First-principles data

FeB-type LaSi [Pnma], (001) surface, 6.0 Å film by r2SCAN -> work function Φ 2.99 eV